harmonic transition-state theory on r2SCAN+rVV10//rev-vdW-DF2 gives the reaction Ru(acac)2(CO)2* → Ru(acac)2(CO)* + CO* on Al-terminated RuAl(100) precovered with 11.2 H per nm² (1.61 nm² cell, acac: acetylacetonate) (remark: the same calculation in rev-vdW-DF2 missed its lab check on clean surfaces' barriers; may be too fast, as any rise to the separated fragments isn't counted) a log10 of the forward rate constant in s⁻¹ (200 °C) of 1.0, a log10 of the forward rate constant in s⁻¹ (300 °C) of 3.2 and a log10 of the forward rate constant in s⁻¹ (400 °C) of 4.7.
harmonic transition-state theory on optB88-vdW//rev-vdW-DF2 predicts that the reaction Mo(cyclo[CCHCHCHCHCH])(C6H6)* → Mo(C6H6)* + cyclo[CCHCHCHCHCH]* on Mo/Si-terminated tetragonal MoSi2(110) (remark: the same calculation in rev-vdW-DF2 missed its lab check on barriers) has a log10 of the forward rate constant in s⁻¹ (200 °C) of 5.2, a log10 of the forward rate constant in s⁻¹ (300 °C) of 6.6, a log10 of the forward rate constant in s⁻¹ (400 °C) of 7.5 and a log10 of the backward rate constant in s⁻¹ (300 °C, per site at unit coverages) of 7.5.
harmonic transition-state theory on r2SCAN+rVV10//rev-vdW-DF2 predicts that the reaction Co(iPr-amd)2* → Co(iPr-amd)* + iPr-amd* on Co/Si-terminated CoSi(100) precovered with 14.1 Si per nm² (1.56 nm² cell, iPr-amd: N,N'-diisopropylacetamidinate) (remark: the same calculation in rev-vdW-DF2 missed its lab check on clean surfaces' barriers; the barrier may be far too high, as the path may not begin at the reactant's lowest pose; the energy of spin polarization is rev-vdW-DF2's; the path may rise further; only an estimate, as no saddle converged; the slab's lower magnetic state isn't used; may be too fast, as any rise to the separated fragments isn't counted; may be off by tenths of an eV, from the treatment of spin; may be bound too weakly, as this method favours another spin) has a log10 of the forward rate constant in s⁻¹ (200 °C) of 4.7, a log10 of the forward rate constant in s⁻¹ (300 °C) of 6.1 and a log10 of the forward rate constant in s⁻¹ (400 °C) of 7.1.
harmonic transition-state theory on optB88-vdW//rev-vdW-DF2 predicts that the breakdown of surface-bound CHOH to adsorbed CH and OH fragments on (010)-oriented ScSi (Sc/Si surface termination, unit cell edges c < a < b) (remark: the same calculation in rev-vdW-DF2 missed its lab check on barriers) has a log10 of the forward rate constant in s⁻¹ (200 °C) of 12.5, a log10 of the forward rate constant in s⁻¹ (300 °C) of 12.6, a log10 of the forward rate constant in s⁻¹ (400 °C) of 12.7 and a log10 of the backward rate constant in s⁻¹ (300 °C, per site at unit coverages) of -7.5.
harmonic transition-state theory on optB88-vdW//rev-vdW-DF2 gives the elementary step Ru(acac)2(CO)2* → Ru(CH3C(O)CHC(CH2)O)(acac)(CO)2* + H* on Ru(10-15) with 5.9 O nm⁻² preadsorbed (1.69 nm² cell, acac: acetylacetonate) (remark: the same calculation in rev-vdW-DF2 missed its lab check on clean surfaces' barriers; the layer rearranges into a higher form than its reference, and a lower one may exist; the search may have missed a lower arrangement of the layer; may be too fast, as any rise to the separated fragments isn't counted) a log10 of the forward rate constant in s⁻¹ (200 °C) of 3.2, a log10 of the forward rate constant in s⁻¹ (300 °C) of 4.9, a log10 of the forward rate constant in s⁻¹ (400 °C) of 6.1 and a log10 of the reaction probability per collision from the gas (300 °C, if the layer doesn't block it) of 0.0.
harmonic transition-state theory on rev-vdW-DF2 gives loss of one H atom from adsorbed CH3 to the surface, forming CH2* and H*, on Al-terminated Ni2Al3(10-11) (remark: this method missed its lab check on barriers) a log10 of the forward rate constant in s⁻¹ (200 °C) of -1.7, a log10 of the forward rate constant in s⁻¹ (300 °C) of 0.7, a log10 of the forward rate constant in s⁻¹ (400 °C) of 2.4 and a log10 of the backward rate constant in s⁻¹ (300 °C, per site at unit coverages) of 0.4.
harmonic transition-state theory on RPBE//rev-vdW-DF2 gives the reaction Rh(CH2CHCHCH2)(Cp)* → Rh(Cp)* + CH2CHCHCH2* on Rh(111) precovered with 1.9 (Cp) per nm² (1.57 nm² surface supercell) (remark: an adsorbate's ring lies on the surface, and has nearly left its metal; an adsorbed state may be short-lived; the barrier may be too high, as the path starts above the reactants' lowest state; DFT didn't follow the whole path; may be too fast, as any rise to the separated fragments isn't counted; the reactant is unbound in this method, so this means little) a log10 of the forward rate constant in s⁻¹ (200 °C) of -3.1, a log10 of the forward rate constant in s⁻¹ (300 °C) of -0.4 and a log10 of the forward rate constant in s⁻¹ (400 °C) of 1.5.
harmonic transition-state theory on r2SCAN+rVV10//rev-vdW-DF2 gives the reaction Ni(CH2CHCH2)2* + H* → Ni(CH2CHCH2)* + CH3CHCH2* on Ni-terminated δ-Ni2Si(100) (axes b < a < c) (remark: the same calculation in rev-vdW-DF2 missed its lab check on barriers; the barrier may be far too high, as the path may not begin at the reactant's lowest pose) a log10 of the forward rate constant in s⁻¹ (200 °C, per site at unit coverages) of 3.1, a log10 of the forward rate constant in s⁻¹ (300 °C, per site at unit coverages) of 4.8 and a log10 of the forward rate constant in s⁻¹ (400 °C, per site at unit coverages) of 6.0.